crystal & symmetry & system & functional & remark & result \\
\hline
MgHfZn & P4/nmm & - & DFT-LDA & - & density of states within about 0.2 eV of the Fermi level 0.642 states/eV per atom \\
Hf2Sn intermetallic & Cmmm, orthorhombic & biaxial ε_∥ = +2%, (100) plane & r2SCAN meta-GGA & - & longest distance from Hf to its first shell of neighbours 3.311 Å; strain normal to the (100) plane -2.188 % \\
Te & Fmmm, orthorhombic & - & r2SCAN+D3(BJ) & - & density of states within about 0.4 eV of the Fermi level 0.624 states/eV per atom; highest zone-centre vibration of the computed cell 140.6 cm⁻¹ \\
RhIn2 intermetallic & P4/mmm, tetragonal & keeping the CoIn2 lattice & BEEF-vdW & without LO-TO splitting & highest zone-center phonon 241 cm-1 \\
CGe4Pb & P3m1, trigonal & - & GAM & - & density of states within about 0.2 eV of the Fermi level 0.280 states/eV per atom \\
ordered Ge0.125Si0.875C & R3m, rhombohedral & - & PET-OMat-S+D3(BJ) (machine-learned potential) & - & formation energy -0.22 eV/atom \\
Ni2AgAl3 & Cmmm & - & r2SCAN meta-GGA & - & density 6.452 g/cm³; mean distance to the nearest neighbour 2.496 Å; lattice constant a 4.233 Å; lattice constant b 12.60 Å; lattice constant c 2.956 Å; mean distance from the Ag site to its 14 nearest neighbours 2.777 Å \\
BeZn2SeTeS & Cm & - & r2SCAN meta-GGA & - & volume 21.6 Å³/atom \\
ZrSnO4 & Cmmm & - & r2SCAN+D3(BJ)-ATM & - & highest zone-centre vibration of the computed cell 770.7 cm⁻¹ \\
As3GaIn3Sb & Amm2, orthorhombic & - & r2SCAN+D4 & doubtful: it includes the strain energy of another functional's geometry & formation energy -0.33 eV/atom \\
hexagonal diamond Sn & P63/mmc, hexagonal & ε_biax = -1.5% in the (0001) plane, all other strains zero & WC & - & density of states within about 0.2 eV of the Fermi level 0.039 states/eV per atom; energy relative to the unstrained cell 5.489 meV/atom; mean in-plane stress, positive in tension -1.714 GPa \\
potassium yttrium cobalt oxide K2YCoO4 & Pm, monoclinic & - & HSE06 hybrid DFT & - & volume 15.0 Å³/atom \\
indium tungsten oxide In6WO12 & R-3, rhombohedral & -1.2% uniaxial deformation along [0001] & GGA-PBEsol & - & static dielectric constant 40.1 \\
Ag3Al2GaLi3Sc3 & Imm2, orthorhombic & biaxial ε_∥ = +1%, (001) plane & PET-MAD-S 1.6 (machine-learned potential) & - & volume 17.1 Å³/atom \\
BeSb2Si & I-42d, tetragonal & - & HSE06 hybrid DFT & - & volume 24.3 Å³/atom \\
scandium indium nitride ScIn2N3 & Imm2, orthorhombic & - & GGA-PBEsol & without LO-TO splitting & highest zone-center phonon 581 cm-1 \\
SrNiAuAg & R3m & - & r2SCAN meta-GGA & - & lowest optical phonon at the zone centre (negative if imaginary) 65.90 cm⁻¹ \\
VRuIr2O8 & Immm & - & HSE12s & doubtful & computed band gap 0.00 eV \\
BIn3P2Sb2 & Pmm2, orthorhombic & - & r2SCAN meta-GGA & - & formation energy 0.05 eV/atom \\
strontium aluminum oxide SrAl2O4 & P21/m, monoclinic & - & r2SCAN meta-GGA & - & density 4.395 g/cm³; mean distance to the nearest neighbour 1.971 Å; lattice constant a 5.623 Å; lattice constant b 3.833 Å; lattice constant c 7.346 Å; β of the conventional cell 101.1 ° \\
Sn2GeSe3 & Cm & - & r2SCAN meta-GGA & - & volume 26.7 Å³/atom \\
ordered Sn0.5Ge2.5C & R3m, rhombohedral & - & optB88-vdW & - & density of states within about 0.2 eV of the Fermi level 0.113 states/eV per atom \\
In2Sc5TiAg4 intermetallic & I4/mmm, tetragonal & - & r2SCAN meta-GGA & - & computed band gap 0.00 eV \\
TlPS2TeSe & P1 & - & GGA-PBEsol & - & transverse speed of sound in a polycrystal 1.369 km/s; elastic Debye temperature 150.0 K \\